## GaCoHf (P-62m, #189)
r2SCAN results
formation energy: -0.51 eV per atom

## Ti3S (Cmcm, #63)
r2SCAN results
elongation of the equilibrium shape: 1.02
flatness of the equilibrium shape: 1.13
share of the equilibrium shape on its main form of face: 20 %
mean surface energy of the equilibrium shape: 1.91 J/m²
formation energy of a 5 nm particle: -0.697 eV per atom
sphericity of the equilibrium shape: 0.96

## NpPt3 (P63/mmc), (10-10) surface
PBEsol results
work function: 4.97 eV

## HfO2 (Pca21)
r2SCAN results
bulk modulus: 222 GPa
measured: HfO2 (PbCl2 type, Pnma): bulk modulus 340 GPa